First-principles data

Crystal, Case, Method, Remark, ¹⁷O NMR quadrupolar coupling parameter C_Q [MHz], EFG asymmetry parameter η
amorphous InGaZnO4, "O atom (neighbours Ga at 1.85 Å (which has 4 O), In at 2.12 Å (5 O), In at 2.15 Å (5 O); 3.6 Å from the defect) at an O vacancy (charge 0; the missing O was bonded to 3 In and 1 Ga; nearest metals Ga at 1.4 Å, In at 1.9 Å, In at 2.2 Å, In at 2.6 Å and Ga at 3.4 Å)", r2SCAN, such values missed their lab check; a learned potential made the glass, 4.52, 0.41